DFT results

| Compound | Space group | System | Method | Remark | ²⁹Si Fermi contact term [MHz] | Anisotropic ²⁹Si hyperfine constant b (A∥ = a + 2b) [MHz] |
|---|---|---|---|---|---|---|
| 4H-SiC | P63mc | Cl on C's site next to vanadium (V, which isn't a vacancy) on Si's site, 4H polytype, charge +1, spin 3/2, on the quasi-cubic site of C and the quasi-cubic site of Si, about Cs symmetry, nucleus: Si with 4 C at 1.85 to 1.93 Å, 2.7 Å from the atom with the most spin, mean of 2 alike | PBEsol on HSE06 geometries | the isotropic part lacks core polarization | -14.2 | -0.56 |